Calculated properties

- Cs2SrSn2Se4 (C2/m): DD-r2SCANH computed widest gap near the Fermi level 1.707 eV, computed gap between filled and empty levels 1.707 eV
- La4YCu5 (P4/mmm), (110) slab, thickness t = 10.0 Å: HSEsol computed band gap 0.0 eV
- MgPd2 (Pnma), (010) surface, 8.2 Å film: r2SCAN+SOC work function 4.2 eV
- MnNi5Zn6 (Immm), (001) surface, 11.3 Å film: hybrid DFT (HSE06) computed band gap 0.0 eV
- KHgSe (C2/m), (001) slab, thickness t = 14.5 Å: HSE06@PBE electron affinity 2.3 eV
- MnCo3Se4 (P-43m), neutral Se-on-Co antisite, 32-atom cell: DFT (PBEsol) density of states within about 0.4 eV of the Fermi level 0.830 states/eV per atom, spin polarisation near the Fermi level -4.85 %, net spin moment of the cell 3.963 μB, largest spin moment on one atom 1.398 μB
- CsHgFCl2 (P21/m), (010) slab, thickness t = 4.5 Å: sX-LDA (remark: doubtful: the cells may differ in a second way, such as a distortion that only some of them made, so their differences needn't come from the stated change) ionization potential 7.6 eV
- CsHgInCl6 (P312): DFT (PBEsol) (remark: without LO-TO splitting) highest zone-center phonon 260 cm-1